Simulation summary

Crystal; Space group; System; Functional; Remark; Shortest In-As bond (at the In core) [Å]; Longest In-As bond (at the In core) [Å]; Shortest In-In bond (at the In core) [Å]; Longest In-In bond (at the In core) [Å]
cubic indium arsenide (InAs); F-43m; vacancy-type Frank partial dislocation, Burgers vector b = 1/3⟨111⟩, dislocation line ∥ ⟨110⟩, stacking fault plane (111), most stable core found, periodic dipole array, core–core distance 16 Å; DFT-r2SCAN; "not checked against measurements; the cell has little or no gap, so it may not be converged"; 2.59; 2.76; 2.79; 2.83